First-principles data

Task: estimate the hybrid DFT (HSE06) result for a Si vacancy near the interface of nitrided SiO2 on Si0.75Ge0.25(110) strained to Si (2.7 Å deep in Si0.75Ge0.25 from interface 1, site coordinated by 2 Ge and 2 Si) (remark: one site in one model; one charge is only metastable; this method missed its lab check).
Answer: E_t − E_v (-1/-2), Si0.75Ge0.25 0.91 eV, E_c − E(-1/-2), Si0.75Ge0.25 -0.01 eV, -1/-2 trap level above the valence band edge of amorphous SiO2 4.68 eV and E_C − E_t (-1/-2, a-SiO2) 2.79 eV

Task: estimate the TASK result for an O vacancy near the HfO2/SiO2/Si0.75Ge0.25(001) interface (Si0.75Ge0.25 strained to Si) (2.5 Å into the amorphous SiO2 from interface 1, the upper (001) face of Si0.75Ge0.25 against SiO2, at a site bonded to 2 silicon atoms) (remark: one site in one model; one charge is only metastable; the same calculation in HSE06 missed its lab check).
Answer: E_t − E_v (+2/+1), Si0.75Ge0.25 -0.55 eV, E_t − E_v (+2/0), Si0.75Ge0.25 -1.78 eV and E_t − E_v (+1/0), Si0.75Ge0.25 -3.01 eV